First-principles data

According to r²SCAN on HSE06 geometries, the Sn_As defect in zinc-blende GaAs (F-43m) (charge 0, spin 1/2, about C1 symmetry, nucleus: As with 4 Ga at 2.44 to 2.46 Å, 4.06 Å from the atom with the most spin) (remark: probably depends on the cell's size; sensitive to the k-mesh; the isotropic part lacks core polarization; in a test radical the isotropic part was over 25% off the all-electron value) has a Fermi contact hyperfine constant of ⁷⁵As of 18.0 MHz and an axial hyperfine interaction parameter b for ⁷⁵As (where A∥ = a + 2b) of 17.7 MHz.